First-principles data

Q: What does ωB97M-V//ωB97X-D3(BJ) give for the gas-phase dissociation Mo(C4H6)(CO)⁺ → Mo(C4H6)⁺ + CO (ligand: butadiene) (remark: not checked against measurements; a ground state's spin is unsure)?
A: The D(0 K) is 1.11 eV.

Task: estimate the ωB97M-V//ωB97X-D3(BJ) result for the gas-phase dissociation InH(NMe2)2⁺ → In(NMe2)2⁺ + H (remark: not checked against measurements; a ground state's spin is unsure).
Answer: D(0 K) 2.25 eV